Computed values

ordered CsSnBr1.5I1.5 (Cmmm, #65), -0.5% strain applied along the [100] axis by r2SCAN -> strain-induced change in total energy 0.145 meV per atom, stress along the uniaxial loading direction (positive for tension) -0.214 GPa
HfCo3 (R-3m, #166) by PBEsol -> magnetic moment 0.68 μB/atom [expt.: HfCo3 (C15, Fd-3m): saturation moment per atom 0.09 μB]
PtPdSi2 (Pmn2_1, #31), uniaxial [010] strain of +3%, laterally clamped by PBEsol -> near-Fermi-level density of states (DOS, window half-width ≈ 0.2 eV) 0.241 states/eV per atom, strain-induced change in total energy 10.61 meV per atom, stress along the uniaxial loading direction (positive for tension) 7.415 GPa
Ti3W3Zn4 (Amm2, #38) by PBE -> formation energy per atom 0.15 eV/atom